B20 PtAl by DFT (PBEsol) → incompressibility 204 GPa
RbN2 [I4/mmm] by MACE-MPA-0 (machine-learned potential) → incompressibility 19 GPa